{"formula": "VTi₃CN₃", "sg": "R3m, #160", "case": "(11-20) face, 7.4 Å thick film", "xc": "r²SCAN", "surface energy σ [J m-2]": 3.0}
{"formula": "AuV₄SiC₂", "sg": "P-6m2, #187", "case": "neutral antisite vanadium on the gold sublattice, 32-atom simulation cell", "xc": "r²SCAN", "mean density of states in a window of roughly ±0.4 eV centred on EF [states/eV per atom]": 0.674}
{"formula": "FeRbO₆I", "sg": "P312, #149", "case": "neutral point defect Arᵢ, 27-atom simulation cell", "xc": "r²SCAN", "maximum host-atom displacement [Å]": 0.222}
{"formula": "NiSb₂O₆", "sg": "P4₂/mnm, #136", "case": "(100) face, 9.3 Å thick film", "xc": "r²SCAN", "E_vac − E_CBM [eV]": 6.3}